Calculations on a single gas-phase pair of neutral Ar and V atoms (lowest-lying state found, unrestricted orbitals) with scalar-relativistic r2SCAN yield a spin-squared expectation value ⟨S²⟩ at 0.5 Å of 0.75, a spin-squared expectation value ⟨S²⟩ at 0.6 Å of 0.75, a spin-squared expectation value ⟨S²⟩ at 0.7 Å of 0.75, a spin-squared expectation value ⟨S²⟩ at 0.8 Å of 3.76, a spin-squared expectation value ⟨S²⟩ at 0.9 Å of 3.75 and a spin-squared expectation value ⟨S²⟩ at 1 Å of 8.75. Calculations on a single gas-phase pair of neutral Te and Cs atoms (lowest-lying state found, unrestricted orbitals) with scalar-relativistic r2SCAN yield a spin-squared expectation value ⟨S²⟩ at 2.4 Å of 0.76, a spin-squared expectation value ⟨S²⟩ at 2.6 Å of 0.76 and a spin-squared expectation value ⟨S²⟩ at 2.8 Å of 0.76. With scalar-relativistic r2SCAN, we obtain for a single gas-phase pair of neutral Ge and Ru atoms (lowest-lying state found, unrestricted orbitals) a spin-squared expectation value ⟨S²⟩ at 1.3 Å of 0.00, a spin-squared expectation value ⟨S²⟩ at 1.4 Å of 0.00, a spin-squared expectation value ⟨S²⟩ at 1.5 Å of 2.01, a spin-squared expectation value ⟨S²⟩ at 1.6 Å of 2.02, a spin-squared expectation value ⟨S²⟩ at 1.8 Å of 2.03 and a spin-squared expectation value ⟨S²⟩ at 2 Å of 2.07. Calculations on a single gas-phase pair of neutral Be and I atoms (lowest-lying state found, unrestricted orbitals) with scalar-relativistic r2SCAN yield a spin-squared expectation value ⟨S²⟩ at 0.125 Å of 0.75, a spin-squared expectation value ⟨S²⟩ at 0.15 Å of 0.75, a spin-squared expectation value ⟨S²⟩ at 0.2 Å of 0.75, a spin-squared expectation value ⟨S²⟩ at 0.25 Å of 0.75, a spin-squared expectation value ⟨S²⟩ at 0.35 Å of 0.75 and a spin-squared expectation value ⟨S²⟩ at 0.4 Å of 0.75. Calculations on a single gas-phase pair of neutral Ga and W atoms (lowest-lying state found, unrestricted orbitals) with scalar-relativistic r2SCAN yield a spin-squared expectation value ⟨S²⟩ at 2.4 Å of 8.77. Calculations on a single gas-phase pair of neutral B and Rb atoms (lowest-lying state found, unrestricted orbitals) with scalar-relativistic r2SCAN yield a spin-squared expectation value ⟨S²⟩ at 0.9 Å of 2.01, a spin-squared expectation value ⟨S²⟩ at 1 Å of 2.02, a spin-squared expectation value ⟨S²⟩ at 1.1 Å of 2.02, a spin-squared expectation value ⟨S²⟩ at 1.2 Å of 2.02, a spin-squared expectation value ⟨S²⟩ at 1.3 Å of 2.03 and a spin-squared expectation value ⟨S²⟩ at 1.4 Å of 2.03. With scalar-relativistic r2SCAN, we obtain for a single gas-phase pair of neutral Al and Mn atoms (lowest-lying state found, unrestricted orbitals) a spin-squared expectation value ⟨S²⟩ at 0.45 Å of 0.00, a spin-squared expectation value ⟨S²⟩ at 0.5 Å of 0.00, a spin-squared expectation value ⟨S²⟩ at 0.6 Å of 0.00, a spin-squared expectation value ⟨S²⟩ at 0.7 Å of 0.00, a spin-squared expectation value ⟨S²⟩ at 0.8 Å of 0.51 and a spin-squared expectation value ⟨S²⟩ at 0.9 Å of 2.01. Calculations on a single gas-phase pair of neutral Be and Cl atoms (lowest-lying state found, unrestricted orbitals) with scalar-relativistic r2SCAN yield a spin-squared expectation value ⟨S²⟩ at 1.3 Å of 0.75, a spin-squared expectation value ⟨S²⟩ at 1.4 Å of 0.75 and a spin-squared expectation value ⟨S²⟩ at 1.5 Å of 0.75.